Calculated properties

Task: estimate the PBE result for YPt2Sn2 (I4/mmm).
Answer: calculated density 10.41 g/cc, average nearest-neighbor distance ⟨dNN⟩ 2.814 Å, a 4.688 Å, length of lattice vector c 10.40 Å and average Sn-site bond length (5 nearest neighbors) 2.666 Å

Task: estimate the PBEsol result for Pb₃SnS₄ (P4/mmm) (+2.4% biaxial strain in the (110) plane).
Answer: strain energy per atom 13.39 meV/atom and avg. in-plane stress (+ = tension) 3.319 GPa

Q: What does LDA give for ZrGeSi₂O₈ (P2/m) (+1% biaxial strain in the (100) plane)?
A: The calculated energy band gap is 1.27 eV.

Task: estimate the LDA result for ZrSi (P6₃/mmc) (+1.6% biaxial strain in the (0001) plane) (remark: doubtful: the k-mesh, or the interpolation on it, may be too coarse).
Answer: DOS within ~0.2 eV of EF 0.337 states/eV per atom and avg. Fermi velocity vF 4.159 10⁵ m/s

Task: estimate the PET-OMat-S (machine-learned potential) result for Y3Sc3InN7 (R3m).
Answer: polycrystalline shear modulus in the Voigt-Reuss-Hill approximation 110.0 GPa, VRH-averaged elastic modulus E 270.5 GPa, stiffness matrix element C11 326.7 GPa, stiffness matrix element C12 93.40 GPa, stiffness matrix element C13 81.26 GPa and stiffness matrix element C33 336.3 GPa

Task: estimate the PBE result for LiNbO3-type MnTiO₃ (at 2.5 GPa).
Answer: net magnetization 1.00 μB per atom

Task: estimate the PBE0 result for InAlN2 (R3m) (+1.6% uniaxial strain along [0001]).
Answer: calculated minimum direct band gap 2.029 eV
Measurements on Al0.5In0.5N (alloy, wurtzite, P63mc) find an optical gap of 2.56 eV (film, sputtered on sapphire, degenerate n-type 10^20-10^21 cm-3, Burstein-Moss shifted).

Task: estimate the PBE result for rock-salt SnAs (Fm3̄m).
Answer: volume 24.4 Å³/atom